| formula | symmetry | case | theory | remark | result |
|---|---|---|---|---|---|
| VW3 | Cmmm | +0.8% biaxial strain in the (010) plane | GGA-PBEsol | without LO-TO splitting | highest-frequency Γ mode without LO–TO splitting 267 cm⁻¹ |
| MnP-type PdGe | Pnma | -0.75% uniaxial strain along [001] | GGA-PBE | - | total energy per atom referenced to zero strain 0.334 meV atom⁻¹; axial stress under uniaxial loading (tensile positive) -0.695 GPa |
| WCrN2 | P-6m2 | (0001)-plane biaxial strain: -1.5% | GGA-PBEsol | - | computed energy gap 0.00 eV |
| Al2Ga2InYAs6 | Cm | - | GGA-PBEsol | - | density ρ 4.643 g/cm3; mean distance to the closest neighbouring atom 2.489 Å; lattice constant a 15.47 Å; unit-cell parameter b 4.126 Å; c-axis lattice parameter 9.917 Å; interaxial angle β in the conventional cell 106.9 degrees |
| AlCo2Ti | P4/mmm | - | MACE-MPA-0 (machine-learned potential) | - | mean atomic volume 12.3 Å³/atom |
| Hg2MgTe3 | I-4m2 | uniaxial ε_[110] = -2.4%, ε⊥ = 0 | r²SCAN | - | total energy per atom referenced to zero strain 3.269 meV atom⁻¹; axial stress under uniaxial loading (tensile positive) -1.252 GPa |
| Pb2GeSn | P3m1 | - | PET-OMat-S (machine-learned potential) | - | mean atomic volume 35.3 Å³/atom |
| Zr3S4 | Cmmm | (100)-plane biaxial strain: -1.5% | GGA-PBE | - | computed energy gap 0.00 eV |
| In2Cd3GeO8 | Cm | (001)-plane biaxial strain: +2.25% | GGA-PBE | - | longest O–neighbour distance in the first coordination sphere 2.295 Å; εzz (z normal to the (001) plane) -3.887 % |
| InB2AlP4 | Amm2 | uniaxial strain ε = -1% along [001] | GGA-PBEsol | - | mean atomic volume 16.5 Å³/atom |
| Al2SeS | - | sheet, +3% biaxial strain in its plane | revPBE | doubtful | hole effective mass (harmonic mean over directions) 2.467 m_0 |
| C3Si | P-4m2 | (001)-plane biaxial strain: -1% | RPBE | - | mean atomic volume 8.1 Å³/atom |